| formula | space group | functional | remark | net magnetic moment μ [μ_B/atom] |
|---|---|---|---|---|
| BaIr5Al5 | P4/nmm | r2SCAN+rVV10 | - | 0.00 |
| Li2HfN2 | P63/mmc | DFT (PBEsol) | - | 0.00 |
| Nb8Ag5O24 | P2/m, no. 10 | DFT (r2SCAN) | - | 0.00 |
| In14HfSb15 | I-4, no. 82 | r2SCAN+rVV10 | the magnetic order is undecided | 0.03 |